When the (001) surface of SrCa2SnTe4 in Cm is calculated with r2SCAN, the surface energy is 0.29 J/m².
We ran r2SCAN on Pb₂YSbO₆ in P2/c and found that its formation energy is -2.06 eV per atom.
We ran r2SCAN+rVV10 on CaLaTe2 in P4/mmm and found that its formation energy is -1.85 eV per atom.
We ran r2SCAN on Rb2Mg7Mo12O32 in R-3m and found that its formation energy is -2.35 eV per atom.
When Sr₃La₄O₃ in I4/mmm is calculated with r2SCAN+rVV10 (remark: the magnetic order is undecided), the magnetic moment is 0.09 μB per atom.
When GdBi₁₇Sb₆Se₃₆ in Pm is calculated with r2SCAN+rVV10, the calculated band gap is 0.91 eV.
We ran r2SCAN+rVV10 on the (100) surface of Ag₂MgCl₄ in Fd-3m and found that its surface energy is 0.38 J/m².
When PbTiI₆ in P-3m1 is calculated with r2SCAN, the electronic permittivity by r2SCAN is 4.44.
When Pt27Cu5 in Cmmm is calculated with r2SCAN, the formation energy is -0.09 eV per atom.
We ran r2SCAN on BTe in C2/m and found that its formation energy is 0.10 eV per atom.
When Hf₅Sb₃ in I4/mcm is calculated with r2SCAN, the magnetic moment is 0.00 μB per atom.
When Mn₁₅Si₈O₃₂ in P1 is calculated with r2SCAN+U, the formation energy is -2.51 eV per atom.
We ran r2SCAN on Sc₂B₂I in P6₃/mmc and found that its density is 5.13 g/cm³, its energy above competing phases is 246 meV/atom, its cohesive energy is 5.05 eV/atom and its states at Fermi level is 0.38 per eV per atom.
We ran r2SCAN+U on Y₇Ni₈TiOF₃₉ in P2 and found that its shear modulus is 37 GPa and its Young's modulus is 100 GPa.
We ran PBEsol on the (11-20) surface of LaNiZn in P-62m (no spin) and found that its surface energy is 1.17 J/m².
We ran r2SCAN on BaRu₂Si₂ in Fddd and found that its formation energy is -0.72 eV per atom.